Simulation summary

r²SCAN predicts that Ag6ZnAl [P4/mmm] has a Drude plasma energy ħΩ_p of 7.98 eV, a root-mean-square Fermi velocity of 12.1 ×10⁵ m/s, a resistivity–mean free path product (ρλ) of 9.55 ×10⁻¹⁶ Ω m², a min. plasma freq. of 7.88 eV, a maximum plasma frequency of 8.04 eV and a ρλ along the most favorable axis of 9.33 ×10⁻¹⁶ Ω m². r²SCAN gives Sc5HfGa6 [Immm] a Drude plasma energy ħΩ_p of 3.57 eV, a root-mean-square Fermi velocity of 4.56 ×10⁵ m/s, a resistivity–mean free path product (ρλ) of 21.8 ×10⁻¹⁶ Ω m², a min. plasma freq. of 3.31 eV, a maximum plasma frequency of 3.92 eV and a ρλ along the most favorable axis of 18.1 ×10⁻¹⁶ Ω m².